Simulation summary

Compound	Case	Theory	Remark	Gallium-71 quadrupolar coupling C_Q [MHz]	EFG tensor asymmetry
low-density amorphous InGaZnO₄ (4.75 g/cm³)	Ga atom (neighbours O at 1.80, 1.89 and 1.99 Å; H at 1.59 Å; nearest metal Zn at 3.20 Å; 1.59 Å from the defect) at an O vacancy holding one H (charge -1; as H on metal; the missing O was bonded to 2 In, 1 Ga and 1 Zn; nearest metals Ga at 1.7 Å, Zn at 2.6 Å, In at 2.6 Å, In at 3.0 Å and Zn at 3.4 Å)	HSE06 on r2SCAN geometries	such values missed their lab check; a learned potential made the glass; it may ionize in a larger cell; metals trap two of the electrons, and in HSE06 such forms are almost never as stable as charge +1; includes a lasting rearrangement of the glass	24.0	0.69